1. Ca2SiO4(010) on a Rh2O3(100) substrate: r2SCAN+rVV10 with HSE06 band edges valence offset (film less substrate) -1.55 eV, conduction offset (film less substrate) 1.81 eV
2. TiSi in contact with Si(001), with H segregation: DFT (r2SCAN) interface energy 1.52 J/m²
3. WSi2 on c-BN(110): DFT (r2SCAN) interface energy 4.41 J/m²
4. film of CuCl(110) on ZnSiAs2(110): r2SCAN+rVV10 work of separation 0.95 J/m², shortest distance across 2.23 Å, interface dipole -0.17 eV
5. film of CoSi(100) on FeGa3(001): r2SCAN+rVV10 shortest distance across 2.28 Å, interface dipole 0.53 eV
6. film of Mo(111) on ZrMo2O8(20-1): r2SCAN+rVV10 shortest distance across 1.89 Å, interface dipole -1.67 eV
7. Ag(111) on an AlF3(11−20) substrate: r2SCAN+rVV10 with HSE06 band edges electron barrier 1.43 eV
8. ZrB2 in contact with O-terminated diamond(001): r2SCAN with HSE06 band edges (remark: this method failed its lab check) electron barrier 3.12 eV, hole barrier 2.18 eV